Simulation summary

We ran PBE0-D3(BJ) on r²SCAN+rVV10 geometries on the reaction Si-C + HF → Si-F + H-C of one molecule with one Si-C bond in Si$_{46}$N$_{32}$C$_{26}$H$_{28}$ model of a-SiCN:H at 21 at% H (min. found across such bonds) (remark: the same calculation in r2SCAN+rVV10 missed its lab check on reaction energies; the glass is a bond-switching model; this glass's gap and easiest reactions may be those of defects) and found that its reaction energy (from the free gas and the empty glass, negative if favourable) is -2.17 eV.
When the reaction [C2H5O]* + HfCl4 → Cl* + [C2H5O]HfCl3 at a full inhibitor layer of ethanol (bound by EtOH → C2H5O* + ½ H2; 6.7 per nm²) on bare (110) face of tungsten (1.48 nm² periodic slab model) is calculated with r²SCAN+rVV10 (remark: not checked against measurements; the separated products may be too high), the reaction energy (from the separated reactants to the separated products) is -0.57 eV.
When the reaction SiCl2N(C(CH3)(NCH3))(CH3)* → SiClN(C(CH3)(NCH3))(CH3)* + Cl* on Sc/Si-terminated ScSi(010) (axes c < a < b) is calculated with RPBE//rev-vdW-DF2 (remark: not checked against measurements; the program warned about an electronic state), the reaction energy (each species adsorbed separately) is -1.00 eV.
We ran optB88-vdW//r²SCAN+rVV10 on the reaction O-[C4H12NSi]* + MoOF4 → O-MoOF3* + [C4H12NSi]F at a full inhibitor layer of bis(dimethylamino)dimethylsilane (bound by SiMe2(NMe2)2 + H* → SiC4H12N* + C2H7N; 1.8 per nm²), less one molecule per cell, on amorphous Al$_{2}$O$_{3}$ surface bearing 7.2 OH groups per nm² (1.11 nm² periodic slab model) (remark: not checked against measurements; one patch of a glass that a learned potential made; other bonds change too; the slab has a lower form) and found that its reaction energy (from the separated reactants to the separated products) is -0.26 eV.
When loss of one I atom from adsorbed SiI$_{2}$CH$_{3}$ to the surface, forming SiICH$_{3}$* and I*, on Si-terminated NbSi$_{2}$(10$\bar{1}$2) is calculated with rev-vdW-DF2 (remark: not checked against measurements), the reaction energy (each species adsorbed separately) is -0.53 eV.
We ran ωB97M-V//r²SCAN+rVV10 with a CCSD(T) cluster correction on the reaction O-H* + SiMe2(NMe2)2 → O-SiMe2(NMe2)* + HNMe2 (first ligand exchange) on hydroxylated (101) surface of α-cristobalite SiO$_{2}$, 4.9 OH nm⁻², all single silanols (1.63 nm² simulation cell) (remark: not checked against measurements; the by-product is still bonded) and found that its reaction energy (from the separated reactants to the adsorbed products, before desorption) is -0.51 eV.
When the reaction O-H* + Hf(NMe2)4 → O-Hf(NMe2)3* + HNMe2 (with further changes of bonds; Hf(NMe2)4 = tetrakis(dimethylamido)hafnium) on TiN(111) with a full monolayer of O at the next-layer N lattice sites and 1/3 ML H bonded to O (0.93 nm² periodic slab model) is calculated with rev-vdW-DF2//r²SCAN+rVV10 (remark: not checked against measurements; other bonds change too; the gaseous product is hardly bound there), the reaction energy (from the separated reactants to the adsorbed products) is -2.70 eV.
When the etch step (*Ge)2(*GeCl)GeCl → (*Ge)2GeCl2 + *Ge (Cl moving from its neighbour; once the site has reacted with 1 Cl2) on clean Ge(100)-p(2×2) with buckled dimers (in-plane supercell area: 1.28 nm2) is calculated with r²SCAN+rVV10 (remark: not checked against measurements; other bonds change too; the product isn't quite the equation's), the reaction energy is 0.28 eV.
We ran rev-vdW-DF2 on the reaction Ta(NH2)F5* → Ta(HF)(NH)F4* on N-terminated ε-TaN(10-11) (remark: this method puts whole depositions too far uphill; a bond is so stretched that an adsorbate may be little more than its pieces) and found that its reaction energy (each species adsorbed separately) is 0.56 eV.
When the reaction NH* + O* → OH* + N* on Si-terminated MnP-type RhSi(011) (axes b < a < c) is calculated with r²SCAN+rVV10//rev-vdW-DF2 (remark: not checked against measurements), the reaction energy (each species adsorbed separately) is -0.50 eV.
When the reaction SiH4 → SiH3* + H* on bare Si0.5Ge0.5(100), with buckled dimers (p(2×2)) (1.22 nm² cell) is calculated with r²SCAN+rVV10 (remark: not checked against measurements; one random arrangement of the alloy), the reaction energy (from the separated reactants to the adsorbed products) is -1.89 eV.
When CH$_{2}$C(O)CHC(CH$_{2}$)O(a) → CH$_{2}$C(O)CHC(CH)O(a) + H(a) on the Rh(111) surface with a preadsorbed oxygen density of 6.0 atoms/nm² (periodic surface cell of 1.01 square nanometres) is calculated with r²SCAN+rVV10//rev-vdW-DF2 (remark: not checked against measurements; the slab's lower magnetic state isn't used), the reaction energy (each species adsorbed separately) is 1.16 eV.
We ran RPBE//rev-vdW-DF2 on the SiCl$_{3}$I* → SiCl$_{2}$I* + Cl* step on the Si-terminated IrSi(011) slab (axes b < a < c) (remark: not checked against measurements) and found that its reaction energy (each species adsorbed separately) is -1.49 eV.
When the reaction Mo(Cp)* + H* → Mo* + CpH* on Si-terminated Mo3Si(110) is calculated with rev-vdW-DF2 (remark: this method puts whole depositions too far uphill), the reaction energy (each species adsorbed separately) is 1.74 eV.
We ran PBE0-D3(BJ) on r²SCAN+rVV10 geometries on the reaction Si-O + HF → Si-F + H-O of one molecule with one Si-O bond in Si$_{4}$O$_{5}$N$_{2}$ with an amorphous structure (attack at the Si of one SiO4 unit, 1.62 Å bond taken as typical, leaving O shared by 2 Si with a bridging angle of 131°) (remark: the same calculation in r2SCAN+rVV10 missed its lab check on reaction energies; a learned potential made the glass) and found that its reaction energy (from the free gas and the empty glass, negative if favourable) is 0.28 eV.
We ran RPBE//r²SCAN+rVV10 on the reaction CH3* + H* → CH4(g) (recombinative desorption) at an atom of a step's edge and the lower terrace's nearest (C-CH3 and Si-H) on otherwise H-covered 4H-SiC(0001) with bilayer steps (2.62 nm² cell) (remark: not checked against measurements; a state with two lone dangling bonds may have a lower, spin-polarized form) and found that its reaction energy (to the separated products) is 1.79 eV, its reaction energy (to the adsorbed products, before desorption) is 1.85 eV and its desorption energy of the gaseous product is -0.07 eV.